La3Mg3Ni2Au (#174) by DFT (r2SCAN) → theoretical VBM–CBM gap 0.00 eV